Computed values

Q: What does PET-OMat-S (machine-learned potential) give for Fe3CoPt4 (P4/mmm) (remark: without LO-TO splitting)?
A: The highest phonon wavenumber at q = 0 (without LO–TO splitting) is 250 cm^-1.

Q: What does HSE06 give for a NbRuCu(110) slab (I4mm) (4.6 Å film)?
A: The work function φ is 4.65 eV.

Q: What does HSE06 give for a (11-20) thin film of Sc4InAl (about 7 Å thick) (remark: doubtful: this k-mesh is coarse for a metal)?
A: The work function φ is 3.94 eV.

Q: What does PBEsol give for a Cs4RhO4(100) slab (I4/m) (8.6 Å film) (remark: not the ground state)?
A: The net magnetic moment μ is 0.33 μB per atom.

Task: estimate the PET-MAD-S 1.6 (machine-learned potential) result for Pb replacing Ge in Be2SnGeP4 (I-4) (1 in 4).
Answer: substitution energy E_sub 1.03 eV

Task: estimate the AM05 result for Sc replacing Nb in A15 Nb3Au (1 in 24).
Answer: average DOS within approximately ±0.4 eV of the Fermi level 1.128 states/eV per atom

Q: What does PET-OMat-S (machine-learned potential) give for Ni6AuAg3InSn (P3m1)?
A: The V/N is 16.3 Å3/atom.

Task: estimate the PBEsol result for the neutral Ga vacancy in LaIr2Ga2 (I4/mmm) (25-atom cell).
Answer: average DOS within approximately ±0.4 eV of the Fermi level 0.573 states/eV per atom

Q: What does CHGNet 0.3.0 (machine-learned potential) give for a TiTa2(110) slab (I4/mmm) (9.3 Å film)?
A: The surface formation energy is 1.66 J/m^2.

Task: estimate the MACE-MPA-0 (machine-learned potential) result for a neutral Ag vacancy (site 2 of 4) in Ag9Al2Sn (P4/mmm) (24-atom cell, from the pure elements).
Answer: formation energy E_f 0.70 eV

Q: What does r²SCAN give for Al substituting for In (next to 3 Cu and 7 Ni) in Ni5Cu3In4 (P2/m) (1 in 8)?
A: The average DOS within approximately ±0.4 eV of the Fermi level is 0.497 states/eV per atom.

Q: What does PBEsol give for Mg6CrNiO8 (P4/mmm)?
A: The average DOS within approximately ±0.4 eV of the Fermi level is 0.156 states/eV per atom, the spin polarisation near the Fermi level is -29.62 % and the largest single-site spin moment (m_max) is 2.866 μ_B.